the Ti-Ni compound Ti3Ni4 (R-3, No. 148) was studied in r²SCAN, where its NN Ti–Ni separation equals 2.42 angstrom and its nearest-neighbour Ni–Ni distance equals 2.50 angstrom.
Within r²SCAN, Fe2Pd9Sn (P4/mmm) is found to have a NN Fe–Pd separation of 2.72 angstrom, a nearest-neighbour Pd–Pd distance of 2.72 angstrom and a NN Pd–Sn separation of 2.77 angstrom.
copper germanium sulfide (Cu2GeS3) (Fdd2, No. 43) was studied in r²SCAN, where its NN Ge–S separation equals 2.21 angstrom and its NN Cu–S separation equals 2.27 angstrom.
the Cu-Au-Ga compound CuAu4Ga (Cmmm, No. 65) was studied in r²SCAN, where its NN Au–Ga separation equals 2.68 angstrom and its NN Cu–Au separation equals 2.68 angstrom.
lithium praseodymium titanium oxide (LiPrTiO4) (P4/nmm, No. 129) was studied in r²SCAN, where its NN Ti–O separation equals 1.78 angstrom, its NN Li–O separation equals 2.00 angstrom and its NN Pr–O separation equals 2.38 angstrom.
lithium iron tin oxide (Li5Fe3Sn2O10) (P-1, No. 2) was studied in r2SCAN+U, where its NN Fe–O separation equals 2.02 angstrom, its NN Sn–O separation equals 2.04 angstrom and its NN Li–O separation equals 2.05 angstrom.
Ba2Ir2In (Immm) was studied in r²SCAN, where its nearest-neighbour Ir–Ir distance equals 2.52 angstrom, its NN Ir–In separation equals 2.80 angstrom and its NN Ba–Ir separation equals 3.26 angstrom.
Within r2SCAN+rVV10, C9H14O5 (P21, No. 4) is found to have a NN H–O separation of 0.98 angstrom, a NN C–H separation of 1.09 angstrom and a NN C–O separation of 1.21 angstrom.